## MgBiSrBaO$_6$ [F-43m, No. 216]
DFT-r2SCAN results
Curie temperature: 123 K
mean field temperature: 159 K
Curie Weiss temperature: 159 K
magnon bandwidth: 687 meV